DFT results

zinc oxide, Rh-on-Zn substitution, neutral defect with 3 unpaired electrons; r2SCAN meta-GGA; d_Rh–O (3 nearest O) 2.13 Å; stretching force constant between rhodium and each of its 3 nearest oxygen atoms 5.9 eV/Å²; Rh–O distance (4th nearest O atom) 2.15 Å; Rh–O stretching force constant for the 4th nearest O atom 5.3 eV/Å²